{"compound": "monolayer SnSe2 on a polar monolayer of CuInP2Se6", "system": "√3×√3 on 1×1 cells, rotated by 30°, the polar layer strained to fit, the polar layer's dipole towards SnSe2, which lies on its side with the Cu", "method": "optB86b-vdW", "remark": "not checked against measurements", "conduction band offset (SnSe2's edge minus the polar layer's) [eV]": -0.091, "conduction band edge of SnSe2 relative to the vacuum below the polar layer [eV]": -5.439}
{"compound": "WS2 monolayer on a polar CuGaP2Se6 monolayer", "system": "cells: 2×2 on 1×1, polar layer: strained to match, dipole toward WS2, Cu side at the interface", "method": "rev-vdW-DF2 with spin-orbit coupling", "remark": "not checked against measurements", "conduction band offset (WS2's edge minus the polar layer's) [eV]": 0.565, "conduction band edge of WS2 relative to the vacuum below the polar layer [eV]": -4.369}
{"compound": "fully strained AlAs on GaAs(001)", "system": "interface (1)", "method": "r2SCAN", "remark": "not checked against measurements", "conduction band offset (CBM of AlAs less that of GaAs) [eV]": 0.34}
{"compound": "stack of pseudomorphic Ge on Si(001)", "system": "interface (1)", "method": "TASK", "remark": "not checked against measurements", "conduction band offset (CBM of Si less that of Ge) [eV]": -0.49}